tetragonal AuSn₂SiAs₃ (#123) by r²SCAN+rVV10 → magnetic moment per atom 0.00 μB/atom
orthorhombic CuFeRh₂O₅ (#36) by r²SCAN+U+rVV10 (remark: the magnetic order is undecided) → magnetic moment per atom 0.33 μB/atom
Co4Pt (I4/m) by r2SCAN meta-GGA → magnetic moment per atom 1.61 μB/atom
cubic Ba₂AlIO₆ (#225) by r2SCAN meta-GGA → magnetic moment per atom 0.00 μB/atom
tetragonal Hf₅Mo₂Co₈Al₅ (#139) by r2SCAN meta-GGA (remark: the magnetic order is undecided) → magnetic moment per atom 0.00 μB/atom
monoclinic Sr₃ZrO₅ (#12) by r2SCAN meta-GGA → magnetic moment per atom 0.00 μB/atom
Cu3ZnTe4 (P3m1) by r²SCAN+rVV10 → magnetic moment per atom 0.00 μB/atom
monoclinic RbNaCoMnSe₃ (#11) by r2SCAN meta-GGA → magnetic moment per atom 0.00 μB/atom
tetragonal Mn₆GaGe (#123) by revTPSS → magnetic moment per atom 0.34 μB/atom
rhombohedral Ag₂SeO₂ (#166) by r2SCAN meta-GGA → magnetic moment per atom 0.00 μB/atom
Zr6MnSb2 (P-62m) by r2SCAN meta-GGA → magnetic moment per atom 0.00 μB/atom
NiPd8In3 (Fmmm) by r2SCAN meta-GGA (remark: the magnetic order is undecided) → magnetic moment per atom 0.00 μB/atom
monoclinic K₄Fe₃GaO₈ (#9) by r²SCAN+U → magnetic moment per atom 0.00 μB/atom
orthorhombic Ga₃Se₄ (#62) by r²SCAN+rVV10 → magnetic moment per atom 0.00 μB/atom
monoclinic Ba₂In₂SnN₄ (#11) by r2SCAN meta-GGA → magnetic moment per atom 0.00 μB/atom
triclinic AlPO₄ (aluminum phosphate) (#1) by r2SCAN meta-GGA → magnetic moment per atom 0.00 μB/atom